compound & symmetry & system & method & result \\
\hline
zinc-blende boron phosphide & - & biaxial ε$_{∥}$ = +0.75%, (001) plane & r²SCAN+D3(BJ)-ATM & strain energy 1.648 meV atom⁻¹; mean biaxial stress (tension positive) 3.003 GPa \\
ordered Cd$_{0.4}$Zn$_{0.6}$S$_{0.6}$Te$_{0.4}$ & R3m & biaxial ε$_{∥}$ = -1%, (11$\bar{2}$0) plane & GGA-PBEsol & strain energy 1.484 meV atom⁻¹; mean biaxial stress (tension positive) -0.885 GPa \\
ordered Li$_{0.8}$Na$_{0.2}$F & I4/mmm & shear strain of +2.25% between the [001] and [100] directions & PET-OMAD-S+D3(BJ) (machine-learned potential) & strain energy 0.574 meV atom⁻¹; shear stress 0.932 GPa \\
Ru4GeSi3 & R3 & -4.5% biaxial strain in the (0001) plane & PET-OMat-S (machine-learned potential) & strain energy 69.66 meV atom⁻¹; mean biaxial stress (tension positive) -18.96 GPa \\
Sr$_{2}$ZrSnO$_{6}$ & I4/m & ε = +1.6% along [001], all other strain components zero & LDA & strain energy 3.687 meV atom⁻¹; tension-positive uniaxial stress 5.407 GPa \\
vanadyl arsenate & P$\bar{1}$ & biaxial ε$_{∥}$ = +2%, (001) plane & MACE-MPA-0+D3(BJ) (machine-learned potential) & strain energy 4.449 meV atom⁻¹; mean biaxial stress (tension positive) 2.242 GPa \\
Y3InN4 & R-3m & -2.4% biaxial strain in the (0001) plane & PET-OMat-S+D3(BJ) (machine-learned potential) & strain energy 18.85 meV atom⁻¹; mean biaxial stress (tension positive) -9.315 GPa \\
HgZnAl6 & P4/mmm & +2.4% biaxial strain in the (110) plane, other dimensions held & PET-OMat-S (machine-learned potential) & strain energy 8.222 meV atom⁻¹; mean biaxial stress (tension positive) 2.912 GPa \\
ordered Ta$_{0.5}$Nb$_{0.5}$W & P2/m & biaxial ε$_{∥}$ = +2%, (001) plane & MACE-MPA-0 (machine-learned potential) & strain energy 13.89 meV atom⁻¹; mean biaxial stress (tension positive) 6.526 GPa \\
Bi8Te9 & R-3m & +0.75% uniaxial strain along [11-20] & GFN1-xTB (tight binding) & strain energy 0.169 meV atom⁻¹; tension-positive uniaxial stress 0.235 GPa \\
HfTi$_{2}$N$_{2}$O & I4mm & biaxial ε$_{∥}$ = -1.5%, (001) plane & PET-OMat-S (machine-learned potential) & strain energy 8.783 meV atom⁻¹; mean biaxial stress (tension positive) -9.237 GPa \\
LiSbSe$_{2}$ & Cm & +3% biaxial (001) strain at constant perpendicular cell length & LDA & strain energy 14.76 meV atom⁻¹; mean biaxial stress (tension positive) 3.239 GPa \\
marcasite iron disulfide & Pnnm & biaxial ε$_{∥}$ = +2%, (001) plane & GGA-PBE & strain energy 10.54 meV atom⁻¹; mean biaxial stress (tension positive) 6.160 GPa \\
Li16TaNbP8O & R3 & +1.5% biaxial strain in the (0001) plane & PET-OMat-S (machine-learned potential) & strain energy 1.771 meV atom⁻¹; mean biaxial stress (tension positive) 1.146 GPa \\
La2ScAlO6 & I4/m & +1.6% biaxial strain in the (001) plane & MACE-MPA-0 (machine-learned potential) & strain energy 5.533 meV atom⁻¹; mean biaxial stress (tension positive) 4.390 GPa \\
rock-salt lead selenide & - & biaxial ε$_{∥}$ = +1%, (111) plane & LDA & strain energy 1.222 meV atom⁻¹; mean biaxial stress (tension positive) 0.755 GPa \\